1. the 180° domain wall on (21-30) in wurtzite Al0.630Sc0.370N, an IDB* with a kink every 2½ cells, whose step moves those kinks, one random arrangement of 216 sites: HSE06 on r2SCAN+rVV10 geometries (remark: not checked against measurements) domain-wall energy 189 mJ/m²
2. reaction H$_2$* + F* → HF* + H* on Al-terminated RuAl(100): harmonic transition-state theory on optB88-vdW//rev-vdW-DF2 (remark: the same calculation in rev-vdW-DF2 missed its lab check on barriers) log10 of the site-normalized forward rate constant in s⁻¹ at unit coverages, 200 °C -7.0, log10 of the site-normalized forward rate constant in s⁻¹ at unit coverages, 300 °C -3.8, log10 of the site-normalized forward rate constant in s⁻¹ at unit coverages, 400 °C -1.9